Calculated properties

According to HSE, neutral B at an interstitial site in strontium ruthenium phosphide (SrRu2P2) in I4/mmm, No. 139 (25-atom supercell, elemental reference states) (remark: doubtful: it includes the strain energy of another functional's geometry) has a formation enthalpy of 1.38 eV.
At the r²SCAN level, a (10-10) slab of potassium rhodium telluride (KRhTe2) in P-3m1, No. 164 (d_slab = 14.1 Å) shows a conduction band minimum below the vacuum level of 3.64 eV.
According to GGA-PBEsol, V5WRu4 in P4/mmm has a formation enthalpy of -0.22 eV/atom.
According to HISS, the (10-11) surface of corundum-type V2O3 in R-3c (6.0 Å film) has an ionization energy of 6.19 eV.
At the HISS level, Y5SiSe5 in C2/m, No. 12 shows a calculated band-gap energy of 0.00 eV.
According to SevenNet-l3i5 (machine-learned potential), a neutral W-site vacancy in W2Mo2Ir3Pt intermetallic in Pmm2, No. 25 (32-atom supercell, elemental reference states) has a formation enthalpy of 1.70 eV.
According to MGGAC, strontium bismuth oxide (Sr7Bi3O2) in I4/mmm, No. 139 (remark: doubtful) has a mean density of states in a window of roughly ±0.4 eV centred on E_F of 0.435 states/eV per atom.
According to LDA, elpasolite Rb2NaCrF6 has a calculated band-gap energy of 2.00 eV.
At the r²SCAN level, vanadium at the Co position in dicobalt boride in I4/mcm, No. 140 (6.25% V-doped) shows a length of lattice vector a of 4.971 angstrom, a unit cell dimension c of 4.218 angstrom, an average nearest-neighbor distance at the 15-coordinate dopant site of 2.473 angstrom and a change in average atomic volume of 1.028 %.
According to r²SCAN, a (100) slab of yttrium vanadium germanide (YVGe) in P4/nmm, No. 129 (d_slab = 7.7 Å) (remark: doubtful) has a work function Φ of 3.60 eV.
According to optB86b-vdW, TiRuNiAl intermetallic in F-43m, No. 216 has a mean density of states in a window of roughly ±0.4 eV centred on E_F of 0.697 states/eV per atom.
According to MS-PBEl, Cu at the Pt position in VWRhPt intermetallic in Pmmm, No. 47 (substitution level 1/8) has a mean density of states in a window of roughly ±0.4 eV centred on E_F of 0.621 states/eV per atom.
According to GGA-PBEsol, LaLuAl2O6 in P4/mmm has a conduction-band effective mass of 0.49 m_0.
At the LDA level, a (100) slab of nickel hafnium arsenide (NiHfAs2) in P4/nmm, No. 129 (d_slab = 5.7 Å) shows a surface energy per unit area of 1.59 J/m².
At the r²SCAN level, the (100) surface of YbRu2Si2 in I4/mmm (6.2 Å film) shows an average nearest-neighbor distance of 2.492 angstrom, a film thickness measured between the outermost atomic centers of 4.142 angstrom and a shortest interatomic distance of 2.314 angstrom.
At the GGA-PBEsol level, Sc4GeCBi in P21/m shows a mean density of states in a window of roughly ±0.4 eV centred on E_F of 0.600 states/eV per atom.
At the HSE06+D3 level, a 2D slab of hafnium zirconium titanium sulfide (HfZr2TiS8) in Pm, No. 6 (1 layer thick) shows an ionization energy of 6.86 eV.
At the GGA-PBEsol level, InGeTe2(11-20) surface in R-3m, No. 166 (d_slab = 8.5 Å) shows a surface energy per unit area of 0.30 J/m².
According to GGA-PBEsol, Sc2Sb2SeS in P4mm, No. 99 has a V/N of 21.7 Å^3/atom.
At the r²SCAN level, a neutral Rh-site vacancy in TiRh2Al intermetallic in I4/mmm, No. 139 (supercell size: 32 atoms) (remark: doubtful: the result may have an error that comes from the set-up or the analysis) shows a mean radial shift ⟨Δr⟩ of the defect's first neighbours (negative if inward) of -0.041 angstrom.
According to GGA-PBEsol, Nb4VW3 intermetallic in Cmmm, No. 65 has a K_0 of 231 GPa.
According to r²SCAN, Ta at the Y position (site 1 of 2) in cubic yttrium oxide in Ia-3, No. 206 (substitution level 1/16) has a ΔE_sub of 5.23 eV.
According to GGA-PBEsol, a neutral native O interstitial in cesium iron oxide (Cs4FeO3) in P-1, No. 2 (supercell size: 32 atoms) has a cell spin magnetic moment of 16 μB and a largest single-site spin moment (m_max) of 3.490 μB.
At the HSE level, a (110) slab of HfZr2Zn3 intermetallic in P4/mmm, No. 123 (d_slab = 11.6 Å) shows a calculated band-gap energy of 0.00 eV.
At the PET-OMat-S (machine-learned potential) level, Ta at the Mo position (site 2 of 2) in molybdenum mononitride in P63/mmc, No. 194 (substitution level 1/16) shows a ΔE_sub of -1.70 eV.
According to r²SCAN, a (110) slab of Ti2NbCo intermetallic in P4/mmm, No. 123 (d_slab = 4.2 Å) has an average nearest-neighbor distance of 2.438 angstrom, a film thickness measured between the outermost atomic centers of 2.249 angstrom and a shortest interatomic distance of 2.358 angstrom.
At the HSE level, a (110) slab of iridium cobalt germanide (IrCoGe2) in Fm-3m, No. 225 (d_slab = 8.5 Å) (remark: doubtful) shows a spin polarization around the Fermi energy of 8.92 %.
At the PBEsol+DMFT level, a (110) slab of Ru2CoNi2Al5 intermetallic in P4/mmm, No. 123 (d_slab = 6.2 Å) shows a largest persistent d-electron local moment in the paramagnet of 0.292 μB, a largest instantaneous d-shell magnetic moment of 1.411 μB and a quasiparticle mass renormalization of 1.302.
According to PBEsol+D3(BJ), lanthanum gold silver germanide (LaAuAgGe2) in I-4m2, No. 119 has a mean density of states in a window of roughly ±0.2 eV centred on E_F of 0.277 states/eV per atom.
At the SCAN+rVV10 level, the (001) surface of Cs3H2F in Immm (13.0 Å film) (remark: doubtful: it includes the strain energy of another functional's geometry) shows a surface energy per unit area of 0.27 J/m².
According to r²SCAN, Ga4SiGeTe2 in I-4, No. 82 has a K_0 of 55 GPa.
At the HSEsol level, a (11-20) slab of beryllium zinc sulfide (BeZnS2) in Cm, No. 8 (d_slab = 3.6 Å) shows an ionization energy of 7.30 eV.